DFT (PBE) gives GaAl₃O₆ (gallium aluminum oxide) (space group P2) a volumetric mass density of 4.51 g/cm3, a signed distance to the hull of all other phases (positive above) of 18 meV/atom and a cohesive energy of 5.84 eV per atom.

r2SCAN meta-GGA gives the Ca-Au-Tl compound Ca₃AuTl (space group I4mm) a volumetric mass density of 5.91 g/cm3, a signed distance to the hull of all other phases (positive above) of 75 meV/atom, a cohesive energy of 2.91 eV per atom and an electronic density of states at the Fermi level N(EF) of 0.70 per eV per atom.

r2SCAN+rVV10 predicts that Rb₃Li₂I₅ (rubidium lithium iodide) (space group Imm2) has a volumetric mass density of 4.02 g/cm3, a signed distance to the hull of all other phases (positive above) of 17 meV/atom and a cohesive energy of 2.87 eV per atom.

r2SCAN+rVV10 gives Ca₂CdAs₂ (calcium cadmium arsenide) (space group Cmc2₁) a volumetric mass density of 4.54 g/cm3, a signed distance to the hull of all other phases (positive above) of -51 meV/atom and a cohesive energy of 3.50 eV per atom.